DFT results

compound & symmetry & functional & result \\
\hline
Ag₃Br₁₂Cs₄Np & Im-3m, No. 229 & r²SCAN+U & field gradient Vzz (Np) 0.00 ×10²¹ V/m² \\
NpFe2Ge2 & C2/m & r2SCAN & field gradient Vzz (Fe) 2.41 ×10²¹ V/m²; field gradient's asymmetry (Fe) 0.76; field gradient Vzz (Ge) 8.35 ×10²¹ V/m²; field gradient's asymmetry (Ge) 0.05; quadrupole coupling size (Ge) 39.6 MHz; highest NQR line (Ge) 6.60 MHz \\
BMn₂O₄ & P2₁/c, No. 14 & r²SCAN+U & field gradient Vzz (B) 2.68 ×10²¹ V/m²; field gradient's asymmetry (B) 0.20; quadrupole coupling size (B) 2.63 MHz; highest NQR line (B) 1.32 MHz \\
KIn(BF4)2 & P-3 & r2SCAN & field gradient Vzz (K) -2.28 ×10²¹ V/m²; field gradient's asymmetry (K) 0.00; quadrupole coupling size (K) 3.32 MHz; highest NQR line (K) 1.66 MHz; field gradient Vzz (In) -0.22 ×10²¹ V/m²; field gradient's asymmetry (In) 0.00 \\
AgF₂Ni & R-3m, No. 166 & r²SCAN+U+rVV10 & field gradient Vzz (F) -2.61 ×10²¹ V/m²; field gradient's asymmetry (F) 0.00 \\
CuO₇P₂Zn & P-1, No. 2 & r²SCAN+U & field gradient Vzz (Cu) -17.7 ×10²¹ V/m²; field gradient's asymmetry (Cu) 0.12; quadrupole coupling size (Cu) 94.2 MHz; highest NQR line (Cu) 47.2 MHz; field gradient Vzz (Zn) 5.86 ×10²¹ V/m²; field gradient's asymmetry (Zn) 0.45 \\
Ag₆Cu & C2/m, No. 12 & r2SCAN & field gradient Vzz (Cu) -0.44 ×10²¹ V/m²; field gradient's asymmetry (Cu) 0.87; quadrupole coupling size (Cu) 2.36 MHz; highest NQR line (Cu) 1.32 MHz \\
FeMg₃₀MnO₃₂ & Pmmm, No. 47 & r²SCAN+U & field gradient Vzz (Mn) -0.62 ×10²¹ V/m²; field gradient's asymmetry (Mn) 0.47; quadrupole coupling size (Mn) 4.96 MHz; highest NQR line (Mn) 1.43 MHz; field gradient Vzz (Fe) 18.1 ×10²¹ V/m²; field gradient's asymmetry (Fe) 0.03 \\
Na3ZnF6 & P21/c & r2SCAN & field gradient Vzz (Zn) 11.1 ×10²¹ V/m²; field gradient's asymmetry (Zn) 0.60; quadrupole coupling size (Zn) 32.8 MHz; highest NQR line (Zn) 9.26 MHz \\
Zr3TaCo8 & R3m & r2SCAN & field gradient Vzz (Ta) -1.54 ×10²¹ V/m²; field gradient's asymmetry (Ta) 0.00; quadrupole coupling size (Ta) 118 MHz; highest NQR line (Ta) 25.3 MHz \\
AgO₆PtSb & P-31c, No. 163 & r2SCAN & field gradient Vzz (O) -12.8 ×10²¹ V/m²; field gradient's asymmetry (O) 0.39; quadrupole coupling size (O) 7.93 MHz; highest NQR line (O) 2.31 MHz \\
Ca₇Mn₅O₂₄SrTi₃ & Cm, No. 8 & r²SCAN+U & field gradient Vzz (Sr) -4.21 ×10²¹ V/m²; field gradient's asymmetry (Sr) 0.91; quadrupole coupling size (Sr) 31.0 MHz; highest NQR line (Sr) 4.80 MHz \\
Fe₂O₁₂S₄Sr & P2/m, No. 10 & r²SCAN+U & field gradient Vzz (Sr) 3.05 ×10²¹ V/m²; field gradient's asymmetry (Sr) 0.41; quadrupole coupling size (Sr) 22.5 MHz; highest NQR line (Sr) 3.70 MHz \\
Pd₅RhSe₁₂ & C2/m, No. 12 & r²SCAN+rVV10 & field gradient Vzz (Rh) 4.07 ×10²¹ V/m²; field gradient's asymmetry (Rh) 0.02 \\
AsSeSn₃Te & P2₁/m, No. 11 & r²SCAN+rVV10 & field gradient Vzz (As) -2.44 ×10²¹ V/m²; field gradient's asymmetry (As) 0.74; quadrupole coupling size (As) 18.4 MHz; highest NQR line (As) 9.99 MHz; field gradient Vzz (Te) 1.88 ×10²¹ V/m²; field gradient's asymmetry (Te) 0.12 \\
Ca2Rh4GeSb3 & P-4m2 & r2SCAN & field gradient Vzz (Ca) 0.87 ×10²¹ V/m²; field gradient's asymmetry (Ca) 0.20; quadrupole coupling size (Ca) 0.863 MHz; highest NQR line (Ca) 0.184 MHz; field gradient Vzz (Ge) -8.29 ×10²¹ V/m²; field gradient's asymmetry (Ge) 0.00 \\
Cr₃CuNi₁₂ & P4/mmm, No. 123 & r2SCAN & field gradient Vzz (Cu) 1.05 ×10²¹ V/m²; field gradient's asymmetry (Cu) 0.00; quadrupole coupling size (Cu) 5.57 MHz; highest NQR line (Cu) 2.79 MHz \\
AsLa₂Te & P4/mmm, No. 123 & r²SCAN+rVV10 & field gradient Vzz (As) 1.12 ×10²¹ V/m²; field gradient's asymmetry (As) 0.00; quadrupole coupling size (As) 8.43 MHz; highest NQR line (As) 4.22 MHz; field gradient Vzz (Te) -1.54 ×10²¹ V/m²; field gradient's asymmetry (Te) 0.00 \\
Ag₂F₅Sc & Pnma, No. 62 & r2SCAN & field gradient Vzz (Ag) -3.21 ×10²¹ V/m²; field gradient's asymmetry (Ag) 0.85; field gradient Vzz (Sc) -2.29 ×10²¹ V/m²; field gradient's asymmetry (Sc) 0.25; quadrupole coupling size (Sc) 12.2 MHz; highest NQR line (Sc) 2.60 MHz \\
C₈H₈Cl₂CoN₂S₂ & C2/c, No. 15 & r²SCAN+rVV10 & field gradient Vzz (N) -5.31 ×10²¹ V/m²; field gradient's asymmetry (N) 0.40; quadrupole coupling size (N) 2.62 MHz; highest NQR line (N) 2.23 MHz; field gradient Vzz (Co) -5.41 ×10²¹ V/m²; field gradient's asymmetry (Co) 0.93 \\
AgBa₅Pt & P2₁/m, No. 11 & r2SCAN & field gradient Vzz (Ag) -6.01 ×10²¹ V/m²; field gradient's asymmetry (Ag) 0.22 \\
Cs2LiCmCl6 & Fm-3m & r²SCAN+rVV10 & field gradient Vzz (Cs) 0.00 ×10²¹ V/m²; field gradient Vzz (Li) 0.00 ×10²¹ V/m²; field gradient Vzz (Cm) 0.00 ×10²¹ V/m²; field gradient Vzz (Cl) 3.69 ×10²¹ V/m²; field gradient's asymmetry (Cl) 0.00; quadrupole coupling size (Cl) 7.30 MHz \\
Br₉Cs₃Cu₂Sn & P-3m1, No. 164 & r²SCAN+rVV10 & field gradient Vzz (Cu) 0.67 ×10²¹ V/m²; field gradient's asymmetry (Cu) 0.00; quadrupole coupling size (Cu) 3.55 MHz; highest NQR line (Cu) 1.78 MHz; field gradient Vzz (Sn) 0.41 ×10²¹ V/m²; field gradient's asymmetry (Sn) 0.00 \\
C₆H₅Cl₂NO & P2₁/c, No. 14 & r²SCAN+rVV10 & field gradient Vzz (O) -14.4 ×10²¹ V/m²; field gradient's asymmetry (O) 0.26; quadrupole coupling size (O) 8.93 MHz; highest NQR line (O) 2.64 MHz; field gradient Vzz (N) 1.87 ×10²¹ V/m²; field gradient's asymmetry (N) 0.18 \\